Formula	Symmetry	Case	Theory	Remark	Result
TaVW6S12Se4	Imm2	-	rVV10	-	formation energy per atom -0.82 eV per atom
Cs2Na2HfSe4	C222	on the lattice of Cs2Na2HfTe4	PBE0	-	theoretical VBM–CBM gap 3.84 eV
tetragonal GdAu$_{2}$Ge$_{2}$	I4/mmm	-	BEEF-vdW	doubtful: it includes the strain energy of another functional's geometry	formation energy per atom -0.40 eV per atom
tetragonal Sr$_{2}$NiO$_{2}$Cl$_{2}$	I4/mmm	non-spin-polarized	PBEsol	-	DOS within ~0.4 eV of E$_{F}$ 0.586 states/eV per atom; relative energy E$_{rel}$ (FM-initialized state taken as zero) 26.54 meV per Ni atom
monoclinic Pb$_{3}$CdSeTe$_{3}$	Cm	under biaxial strain of +2% in the (001) plane	GFN1-xTB (tight binding)	-	atomic volume 29.2 Å³/atom
orthorhombic Mg$_{4}$La$_{2}$PtLi	Amm2	-	PBEsol	-	DOS within ~0.2 eV of E$_{F}$ 0.617 states/eV per atom; arithmetic mean of the Voigt and Reuss shear moduli 22.07 GPa; polycrystalline Young's modulus (Hill) 57.18 GPa; Poisson's ratio (Voigt–Reuss–Hill average) 0.295; v$_{L}$ (polycrystal) 3.889 km/s; isotropic aggregate V$_{S}$ 2.095 km/s
triclinic Ti$_{2}$Nb$_{4}$Ni$_{9}$	P-1	-	r2SCAN+rVV10	doubtful: it includes the strain energy of another functional's geometry	formation energy per atom -0.17 eV per atom
orthorhombic K$_{4}$Cu$_{2}$AsSb	Amm2	uniaxial strain ε = -3% along [100]	PBEsol	-	atomic volume 29.0 Å³/atom